crystal & symmetry & system & method & remark & ν_res for phonon scattering [THz] \\
\hline
4H-carborundum & No. 186 & point defect Hf_C, 4H polytype, hexagonal (h) C site, neutral, Hf relaxed off the site, like an interstitial beside a vacancy & HSE06 (partly with r2SCAN force constants) + T-matrix & not checked against measurements; from a small supercell, whose images affect the defect strongly & 3.2 \\
2H-aluminium nitride & - & point defect W_Al, charge +3 & PBEsol (partly with r2SCAN force constants) + T-matrix & not checked against measurements; the defect's scattering is probably a little low; a weak resonance can come from the cell's size & 3.2 \\
IGZO (ZnInGaO₄) & No. 160 & vacant O lattice site, ordered model, (1 Ga + 3 In)-coordinated O site, charge +2 & HSE06 (partly with r2SCAN force constants) + T-matrix & not checked against measurements; the defect's scattering is probably a little low; a weak resonance can come from the cell's size; the real, disordered material conducts heat much less well; a lower structure may have been missed; this charge state may not be the stable one & 2.4 \\
zinc-blende InP & F-43m & vacancy on P's site, charge +1 & PBEsol (partly with r2SCAN force constants) + T-matrix & not checked against measurements; the defect's scattering is probably a little low; a weak resonance can come from the cell's size; a lower structure may have been missed; this charge state may not be the stable one; rough, as an atom is too loosely held to be harmonic & 0.86 \\
zincblende Ge₀.₅Si₀.₅ & No. 216 & point defect Cu_Ge, ordered model, charge -1 & r2SCAN + T-matrix & not checked against measurements; rough, as its electronic state depends on the k-points; the real, disordered material conducts heat much less well; sensitive to a small gap between the defect's levels & 1.7 \\
cubic diamond (carbon) & - & point defect S_C, charge +2 & r2SCAN + T-matrix & not checked against measurements & 14 \\
zincblende boron nitride & - & point defect Cr_B, charge +1, 2 unpaired electrons & PBEsol (partly with r2SCAN force constants) + T-matrix & not checked against measurements; the defect's scattering is probably a little low; a weak resonance can come from the cell's size; leaves out scattering by the defect's spin or reorientation; from a small supercell, whose images affect the defect strongly & 6.7 \\
elemental silicon-I & - & point defect Ti_Si, neutral & PBEsol (partly with r2SCAN force constants) + T-matrix & not checked against measurements; from a small supercell, whose images affect the defect strongly & 2.2 \\
beta-trisilicon tetranitride & - & point defect Au_Si, charge -3, Au relaxed off the site & HSE06 (partly with r2SCAN force constants) + T-matrix & not checked against measurements; the defect's scattering is probably a little low; a weak resonance can come from the cell's size; this method makes the pure crystal's conductivity far too high & 1.8 \\
cubic gallium monoarsenide & - & point defect Y_Ga, neutral & r2SCAN + T-matrix & not checked against measurements & 1.5 \\
magnesium monoxide (MgO) & No. 225 & point defect As_Mg, charge +1 & PBEsol (partly with r2SCAN force constants) + T-matrix & not checked against measurements; the defect's scattering is probably a little low; a weak resonance can come from the cell's size & 4.7 \\